DFT results

When an O atom (neighbours Ga at 1.84 Å (which has 4 O), Zn at 1.99 Å (4 O), Zn at 2.05 Å (4 O), Zn at 2.10 Å (4 O)) in a-InGaZnO4 (cooling rate 3 K/ps) (defect-free, quenched sample 3) is calculated with r2SCAN ΔSCF (remark: not checked against measurements; a learned potential made the glass), the O 1s core-level binding energy shift relative to the O average in the defect-free film is 0.35 eV. When an As–Ga defect pair (As_Si–Ga_Si) in α-quartz SiO2 (charge 0, atom: O with 1 As at 1.65 Å and 1 Ga at 1.89 Å, 1.6 Å from the defect) is calculated with PBEsol ΔSCF on r2SCAN geometries (remark: such values missed their lab check), the EB(O 1s) − EB(O 1s, perfect crystal) is 0.08 eV. We ran r2SCAN ΔSCF on the O atom (of those within 4 Å) whose 1s level changes most at interstitial H (charge -1) in amorphous In-Ga oxide (In:Ga = 1:5) (remark: not checked against measurements; a learned potential made the glass; without the cell's charged background, about 0.2 eV higher per unit of positive charge; some sites include a lasting rearrangement of the glass; most sites probably have a lower form) and found that its site-averaged O 1s CLS (8 sites, site BE minus mean O BE in the defect-free film) is -0.49 eV, its O 1s chemical shift with respect to the average O 1s binding energy in the defect-free film, lowest of 8 sites is -1.20 eV, its O 1s core-level binding energy shift relative to the O average in the defect-free film (maximum over 8 sites) is -0.11 eV, its ΔEB(O 1s) relative to the O average in the defect-free film (mean of the 4 sites coordinated to 3 Ga) is -0.40 eV and its O 1s core-level binding energy shift relative to the O average in the defect-free film, averaged over the 3 sites bonded to 1 In and 2 Ga is -0.65 eV. We ran r2SCAN ΔSCF on Sb at the La position in hexagonal La2O3 (P-3m1, #164) (charge -2, on the O site with 4 La at 2.37 to 2.45 Å, atom: O with 5 La at 2.37 to 2.88 Å and 2 O at 2.89 to 3.00 Å, 3.0 Å from the defect) (remark: such values missed their lab check) and found that its O 1s BE shift referenced to the same crystallographic site in the pristine host is -0.42 eV, its O 1s binding energy minus its site-averaged value in the defect-free lattice is -0.68 eV, its initial-state O 1s binding-energy shift with respect to the corresponding site in the pristine crystal is -0.49 eV and its final-state contribution to the O 1s core-level shift relative to the same site in the perfect crystal is 0.07 eV. We ran HSE06 ΔSCF on r2SCAN geometries on an O atom (neighbours Zn at 1.98 Å (which has 4 O), Zn at 1.99 Å (4 O), In at 2.19 Å (5 O), In at 2.40 Å (6 O); 2.53 Å from the defect) at interstitial H (charge -1; as H on metal; nearest metals In at 1.8 Å, In at 2.0 Å, Zn at 3.0 Å, Zn at 3.0 Å and Zn at 3.2 Å) in amorphous indium gallium zinc oxide with an atomic ratio of In:Ga:Zn = 1:1:4 (remark: not checked against measurements; a learned potential made the glass; usually not the lowest form at this charge; includes a lasting rearrangement of the glass; without the cell's charged background, about 0.2 eV higher per unit of positive charge) and found that its O 1s core-level binding energy shift relative to the O average in the defect-free film is -0.75 eV. When an O atom (bonded to 2 Si at 1.61 Å with an angle of 142°; 4.1 Å from the defect's centre; 3.6 Å into the amorphous SiO2 from the interface) at a Si dangling bond (backed by three O) (charge 0; spin moment 1 μB; 4.3 Å into the amorphous SiO2 from the interface) in a stack of SiO2 on Si(110) is calculated with HSE06 ΔSCF (remark: atoms' shifts narrowly missed their lab check; one small model of the interface; the mean of any spin-split line), the O 1s binding energy shift relative to the average inside the defect-free amorphous SiO2 is -0.14 eV. We ran HSE06 ΔSCF on r2SCAN geometries on an O atom (of a hydroxyl; neighbours Ga at 1.95 Å (which has 5 O), In at 2.37 Å (4 O), In at 2.39 Å (6 O); H at 0.983 Å; 0.98 Å from the defect) at interstitial H (charge -1; as a hydroxyl; nearest metals Ga at 2.5 Å, In at 2.7 Å, Ga at 2.8 Å, In at 3.1 Å and Ga at 3.3 Å) in In-Ga-O in the amorphous phase (In:Ga at. ratio 1:1) (remark: a learned potential made the glass; it may ionize in a larger cell; metals trap two of the electrons, and in HSE06 such forms are almost never as stable as charge +1; includes a lasting rearrangement of the glass; without the cell's charged background, about 0.2 eV higher per unit of positive charge) and found that its O 1s core-level binding energy shift relative to the O average in the defect-free film is 0.46 eV. When an O atom (neighbours Ga at 1.85 Å (which has 4 O), Zn at 1.94 Å (4 O), In at 2.06 Å (5 O)) in amorphous indium gallium zinc oxide with an atomic ratio of In:Ga:Zn = 3:1:2 (defect-free, quenched sample 3) is calculated with HSE06 ΔSCF on r2SCAN geometries (remark: not checked against measurements; a learned potential made the glass), the O 1s core-level binding energy shift relative to the O average in the defect-free film is 0.46 eV. When an O atom (bonded to 3 Al at 1.75 to 1.97 Å; 2.1 Å from the defect's centre; 3.2 Å into the amorphous Al2O3 from the interface at the Ga face (0001) of GaN) at an O vacancy (charge +2; 3.6 Å into the amorphous Al2O3 from the interface at the Ga face (0001) of GaN) in a stack of GaN(0001)–Al2O3 interface structure is calculated with r2SCAN ΔSCF on HSE06 geometries (remark: atoms' shifts narrowly missed their lab check; one small model of the interface; the glass has partly ordered; includes a wider rearrangement of the stack), the ΔBE (O 1s, same atom, with defect minus without) is 1.22 eV. We ran PBEsol ΔSCF on HSE06 geometries on an O atom (bonded to 2 Si at 1.63 to 1.65 Å with an angle of 110°; 3.6 Å into the amorphous Si2N2O from the interface) in a stack of Si2N2O/Si(001) (remark: atoms' shifts narrowly missed their lab check; one small model of the interface) and found that its O 1s CLS vs. mean BE inside a-Si2N2O is -0.12 eV, its O 1s XPS shift (initial-state part, referenced to the average peak position inside the amorphous Si2N2O film) is -0.03 eV and its final-state contribution to the O 1s core-level shift relative to the mean line inside the amorphous Si2N2O is -0.09 eV. When an O atom (of a hydroxyl; neighbours Zn at 2.03 Å (which has 5 O), Zn at 2.10 Å (4 O), In at 2.23 Å (5 O); H at 0.976 Å; 0.98 Å from the defect) at interstitial H (charge +1; as a hydroxyl; nearest metals Zn at 2.5 Å, Zn at 2.6 Å, In at 2.8 Å, Zn at 2.9 Å and Zn at 3.0 Å) in amorphous indium gallium zinc oxide with an atomic ratio of In:Ga:Zn = 2:1:2 is calculated with HSE06 ΔSCF on r2SCAN geometries (remark: a learned potential made the glass; without the cell's charged background, about 0.2 eV higher per unit of positive charge), the O 1s core-level binding energy shift relative to the O average in the defect-free film is 2.48 eV. When an O atom (bonded to 2 Al at 1.69 to 1.74 Å with an angle of 143°; 1.6 Å into the amorphous Al2O3 from the interface) in a stack of Al2O3 on In-terminated InAs(001) is calculated with r2SCAN ΔSCF on HSE06 geometries (remark: atoms' shifts narrowly missed their lab check; one small model of the interface), the O 1s CLS vs. mean BE inside a-Al2O3 is -1.45 eV.